Simulation summary

PBE0-D3(BJ) gives gaseous Sc(NiPr2)3 a μ of 2.53 D, a HOMO eigenvalue of -5.11 eV, a calculated HOMO/LUMO gap, ΔE_H-L of 4.72 eV, a vibrational zero-point energy of 1528.5 kJ mol⁻¹, a standard molar entropy at 298 K of 780 J/(mol K) and a harmonic wavenumber of the strongest infrared band of 3118 cm-1.
scalar-relativistic r²SCAN predicts that the Y–Pt pair (neutral atoms, isolated) (lowest electronic state found, positive if the Pt end is positive) has a dipole moment function μ(R) at R = 1.4 Å of -0.74 D, a dipole moment function μ(R) at R = 1.5 Å of -0.97 D, a dipole moment function μ(R) at R = 1.6 Å of -1.16 D, a dipole moment function μ(R) at R = 1.8 Å of -1.57 D and a dipole moment function μ(R) at R = 2 Å of -2.17 D.
scalar-relativistic r²SCAN predicts that the Ni–Cs pair (neutral atoms, isolated) (lowest electronic state found, positive if the Cs end is positive) has a dipole moment function μ(R) at R = 2.2 Å of 6.17 D.
PBE0-D3(BJ) predicts that gaseous [Nb(NMe2)5]2 has a μ of 0.06 D, a HOMO eigenvalue of -5.43 eV, a calculated HOMO/LUMO gap, ΔE_H-L of 4.71 eV, a vibrational zero-point energy of 2156.9 kJ mol⁻¹, a standard molar entropy at 298 K of 1129 J/(mol K) and a harmonic wavenumber of the strongest infrared band of 2969 cm-1.